compound & space group & system & method & remark & result \\
\hline
an extra Co atom in organosilicate glass (SiCOH) with CH2 as a quarter of its bridges & - & charge +1, mean over cells & HSE06 on r2SCAN geometries & not checked against measurements; the glass is a bond-switching model & diffusion barrier for 10 Å of travel starting at the global-minimum site 0.69 eV \\
β-Si3N4(0001) surface terminated with 6.0 NH2 and 6.0 NH per nm² & - & band of the Si-N stretch of NH2 bonded to Si (one mode per cell) at the reacting site after the step N-H* + SiH3(NiPr2) → N-SiH3* + HNiPr2, in-plane cell area of 1.5 nm² & rev-vdW-DF2 & the product may have lower forms & avg. bond length (stretching bonds) 1.740 Å \\
amorphous InGaZnO_x (In/Ga/Zn molar ratio 1/1/2) & - & O atom (neighbours Ga at 1.89 Å (which has 4 O), Zn at 1.92 Å (4 O), In at 2.08 Å (5 O)), defect-free, melt-quenched sample 5, broadened by 1 eV, energy scale aligned to the experimental peak of ZnO & r2SCAN with half a core hole & such values missed their lab check; a learned potential made the glass & photon energy at which the O K-edge absorption cross section first reaches 0.25 Mb 531.80 eV; O K-edge XAS centroid (528–548 eV) 538.84 eV; oxygen K-edge absorption peak energy (1st of 2 peaks) 534.9 eV; O K-edge XAS peak position (peak 2 of 2) 537.4 eV \\
wurtzite aluminum nitride & - & platinum on the aluminum site (PtAl), charge +2, spin 1/2, about Cs symmetry, nucleus: N with 3 Al at 1.90 to 1.95 Å and 1 Pt at 1.97 Å, 1.97 Å from the atom with the most spin, mean of 2 alike & HSE06 & - & isotropic hyperfine parameter A_iso of ¹⁴N 11.1 MHz; axial part b of the ¹⁴N hyperfine interaction (A∥ = a_iso + 2b) 10.9 MHz; CQ(¹⁴N) 3.54 MHz; η 0.45; Voronoi spin population of the atom 0.196 electrons; net s-electron spin within the atom's projector augmented-wave sphere 0.006 electrons \\
trigonal ditantalum nitride & #162 & germanium diffusion via vacancies, replacing tantalum, with a tantalum-site vacancy as its partner & PBEsol on r2SCAN geometries & not checked against measurements & vacancy–solute binding energy, positive for attraction 0.98 eV \\
GeO2(110) (rutile, P4_2/mnm, clean surface) & - & etch step SOCl2(g) → Cl (on 1 Ge) + SOCl (on 1 Ge and 1 O) (SOCl2 breaking its S-Cl bond), simulation cell of 1.07 nm² & transition-state theory on HSE06-D3(BJ)//r2SCAN+rVV10 & not checked against measurements; sensitive to the slab's thickness & log₁₀ of the barrier-crossing rate (s⁻¹ per free site) from the gas phase at 600 °C and 1 Torr 4.2; decadic logarithm of the barrier-crossing rate constant in s⁻¹ from the adsorbed state at 25 °C 7.9; decadic logarithm of the barrier-crossing rate constant in s⁻¹ from the adsorbed state at 250 °C 9.8; decadic logarithm of the barrier-crossing rate constant in s⁻¹ from the adsorbed state at 600 °C 10.8 \\
two-step molybdenum thermal ALD on a Mo(111) substrate with a MoO2(acac)2–HCOOH pulse sequence & - & doses: 10 Pa for 2 s then 100 Pa for 10 s, with 5 s purges, acac: acetylacetonate & a mean-field microkinetic model on r2SCAN+rVV10//rev-vdW-DF2 (worse than guessing on published processes) & this model missed its lab check; the precursor already loosens a ligand as it lands; the model has no sink for the precursor's carbon, so any that stays limits growth; a real surface may go on oxidising; no growth of Mo, with solid MoO2 favoured; that may be false, as this functional puts deposition too far uphill & net growth per cycle of molybdenum at a deposition temperature of 400 °C 0.00 atoms/nm² \\
IrCl3 on the Si-terminated IrSi(011) surface (axes b < a < c) with a precoverage of 12.7 H per nm² & - & in-plane cell area 1.57 nm² & r2SCAN+rVV10//rev-vdW-DF2 & the same calculation in rev-vdW-DF2 missed its lab check on clean surfaces; it may split as it lands & adsorption energy (negative values indicate binding) -4.29 eV \\
amorphous In-Ga-Zn oxide (In:Ga:Zn = 1:3:2) & - & Zn atom (neighbours O at 1.95, 1.99 and 2.19 Å; H at 1.57 Å; nearest metal Ga at 2.84 Å; 1.57 Å from the defect) at an O vacancy holding one H (charge -1; as H on metal; the missing O was bonded to 2 Ga and 1 Zn; nearest metals Ga at 1.5 Å, Ga at 1.6 Å, Zn at 2.0 Å, Ga at 3.5 Å and Zn at 3.5 Å) & r2SCAN & not checked against measurements; a learned potential made the glass; metals trap two of the electrons, and in HSE06 such forms are almost never as stable as charge +1; without the cell's charged background, about 0.2 eV higher per unit of positive charge; with the core hole its sign may differ & initial-state zinc 1s core-electron binding energy minus its mean value in the film without defects 0.34 eV; initial-state zinc 1s core-electron binding energy minus that of the same atom without the defect 0.08 eV \\
zincblende indium antimonide & - & carbon at an interstitial site (C_i), chemical potentials referenced to the elemental phases & rev-vdW-DF2 with HSE06 band edges & an unsure finite-size correction; a lower state may be missing; not checked against measurements & equilibrium charge state for a mid-gap Fermi level 0.00 e \\
fluorinated monoclinic HfO2(-111), with 18.3 F per nm² & - & reaction Hf(HCOO)* + 3 F* → Hf vacancy + HfF3(HCOO)(g) at a top Hf atom (originally bonded to 6 F; already out on the surface, 6.3 Å from its lattice site), in a rebuilt form of the surface, 1.31 nm² cell & RPBE//r2SCAN+rVV10 & not checked against measurements; includes a rearrangement of the surface; the surface has many rebuilt forms, and lower ones may exist; the surface is metastable, as it has a lower form & desorption energy (E_des) of the etch product -0.15 eV \\
cubic ruthenium aluminide & #221 & Ti randomly substituted for Al, concentration 24% on the aluminum sublattice, 11.8 per 100 sites overall & PBEsol & - & minimum interatomic distance r_min for Ti-Ti pairs 3.02 Å; shortest Ti–Al distance 2.91 Å; shortest Ti–Ru distance 2.55 Å; minimum interatomic distance r_min for Al-Al pairs 2.94 Å; shortest Al–Ru distance 2.56 Å; minimum interatomic distance r_min for Ru-Ru pairs 2.92 Å \\
gas-phase proton-transfer reaction Ti(NH2)Cl3 + NH3 → Ti(NH2)2Cl2 + HCl & - & - & PBE0-D3(BJ)//ωB97X-D3(BJ) & the same calculation in ωB97M-V missed its lab check on transition metals' reaction enthalpies & ΔHr(T = 298 K) 68.4 kJ mol⁻¹ \\
elementary step CH3OH* ⟶ CH3O* + H* on a Ru(0001) surface precovered with 1,5-cyclooctadiene at 1.3 nm⁻² & - & 1.59 nm² cell, cod: 1,5-cyclooctadiene & r2SCAN+rVV10//rev-vdW-DF2 & the same calculation in rev-vdW-DF2 missed its lab check on clean surfaces' barriers; any barrier to entering the layer is left out & apparent activation energy relative to the gas-phase reactant -0.12 eV \\
clean GaSb(110) & - & reaction P (adatom) + Sb (top layer) → P (top layer) + Sb (adatom) (incorporation of an adatom), 1.58 nm² cell & HSE06-D3(BJ)//r2SCAN+rVV10 & not checked against measurements; includes a rearrangement of the surface & ΔE of incorporation (negative = energetically favorable) -0.42 eV \\
Al$_{4}$Sb$_{3}$As & #215 & bismuth substituting for aluminum, ordered phase of the alloy & DD-RSH-CAM & - & minimum stable charge state 0.00 e \\
F-43m SiGe host with sulfur incorporated at 1.56% of the germanium lattice positions (3.7×10²⁰ cm⁻³) & - & chemically ordered alloy, ordered neutral dopants, lattice constants fixed at pristine r2SCAN values, dopant site symmetry -43m, SOC neglected & r2SCAN & not checked against measurements; another form is close in energy, and other methods may prefer it; its carriers are neither clearly free nor bound; the conduction band edge is ill-defined & energy shift on doping of the lowest component of the split conduction band minimum -0.199 eV; unfolded spectral weight of the lowest component of the split conduction band minimum 45 %; conduction band edge shift ΔEc on doping (second-lowest split level) 0.041 eV; spectral weight of the second-lowest sublevel of the split CBM 24 %; energy shift due to doping of the third-lowest-lying level of the split conduction band bottom 0.174 eV; percentage spectral weight of the third-lowest split CBM level 30 % \\
amorphous In-Ga-Zn oxide (In:Ga:Zn = 2:1:3) & - & H atom (neighbours In at 1.84 Å (which has 4 O), Ga at 1.89 Å (5 O); nearest O at 2.50 and 2.64 Å) at interstitial H (charge -1; as H on metal; nearest metals In at 1.8 Å, Ga at 1.9 Å, Zn at 2.5 Å, Zn at 3.2 Å and In at 3.3 Å) & LAK on r2SCAN geometries & such values missed their lab check, which had only other elements; a learned potential made the glass; usually not the lowest form at this charge; includes a lasting rearrangement of the glass & ²H quadrupole coupling constant C_Q 0.057 MHz; quadrupole asymmetry parameter η 0.22 \\
reaction HCOOH* → HCO* + OH* on Rh(111) precovered with 1.9 (MeCp) per nm² & - & in-plane cell area 1.57 nm² & r2SCAN+rVV10//rev-vdW-DF2 & not checked against measurements; the slab's lower magnetic state isn't used & surface reaction energy ΔE, each adsorbate in its own cell -0.36 eV \\
Sn–O bond cleavage in Sn(OH)3-OSn(OH)3 (a cluster model of SnO2) by H3PO4 in aqueous solution & - & 2 additional explicit water molecules, 1 M etchant, pathway in which the metal first binds the incoming group & PBE0-D3(BJ)/SMD//B3LYP-D4 & this method missed its lab check; rough, as its top isn't a saddle; the metal has fewer neighbors than in many solids, so may react far more easily than its film; the metal may hold too few waters; ωB97M-V's barriers on metals are below measured ones; forms with a further bridge, which can be much lower, were left out & overall free-energy barrier ΔG‡ (25 °C, largest climb from the reactants or any earlier minimum) 46.6 kJ mol⁻¹; base-10 logarithm of the per-bond Eyring rate in s⁻¹ at 25 °C and an etchant concentration of 1 mol L⁻¹ 4.6 \\
beta-gallium oxide & #12 & complex formed by carbon on the oxygen site and nitrogen on the oxygen site (CO–NO), charge +1, at a 3-fold site of O, C1 symmetry, atom: the defect's N, with 1 C and 2 Ga as neighbours & r2SCAN & - & highest local vibrational mode (LVM) frequency with only this atom allowed to move 1028 cm⁻¹; middle principal Einstein frequency of the atom with the rest of the lattice held fixed 672 cm⁻¹; single-atom vibrational frequency in the softest direction with all other atoms frozen 412 cm⁻¹ \\
amorphous gallium zinc oxide with an atomic Ga:Zn ratio of 2:1 & - & Zn atom (bonded to 3 O and 1 H; to 4 O without the defect; 1.65 Å from the defect) at an O vacancy holding two H (charge +2; as one H on metal and a hydroxyl; the missing O was bonded to 2 Ga and 1 Zn; nearest metals Zn at 1.7 Å, Ga at 1.8 Å, Ga at 3.1 Å, Ga at 3.3 Å and Ga at 3.3 Å) & r2SCAN & not checked against measurements; a learned potential made the glass; includes a lasting rearrangement of the glass; without the cell's charged background, about 0.2 eV higher per unit of positive charge; with the core hole its sign may differ & initial-state zinc 1s core-electron binding energy minus its mean value in the film without defects 0.39 eV; initial-state zinc 1s core-electron binding energy minus that of the same atom without the defect 0.46 eV \\
gaseous ZrCl3(StBu) & - & name: (tert-butanethiolato)trichlorozirconium & G0W0@ωB97X-D3(BJ)//ωB97X-D3(BJ) & not checked against measurements & EB of occupied level 7 (numbered from the HOMO, degenerate levels grouped) 12.6 eV; EB of occupied level 8 (numbered from the HOMO, degenerate levels grouped) 12.6 eV; EB of occupied level 9 (numbered from the HOMO, degenerate levels grouped) 13.0 eV; EB of occupied level 10 (numbered from the HOMO, degenerate levels grouped) 13.3 eV; EB of occupied level 11 (numbered from the HOMO, degenerate levels grouped) 13.7 eV; EB of occupied level 12 (numbered from the HOMO, degenerate levels grouped) 14.5 eV \\
pseudomorphic Si0.5Ge0.5/Si(001) & - & Si atom (bonded to 4 Si at 2.34 to 2.43 Å; 2.3 Å from the defect's centre; 2.0 Å into the Si from the interface) at a Si vacancy (charge -1; spin moment 1 μB; 3.4 Å into the Si from the interface) in a stack & PBEsol ΔSCF on HSE06 geometries & atoms' shifts narrowly missed their lab check; one small model of the interface; atoms move off their sites; the frozen core made Si's shifts 12% too large in test molecules & initial-state contribution to the Si 2p core-level shift relative to the same atom without the defect -0.24 eV; final-state (screening) contribution to the Si 2p binding energy shift relative to the same atom in the defect-free structure -0.10 eV \\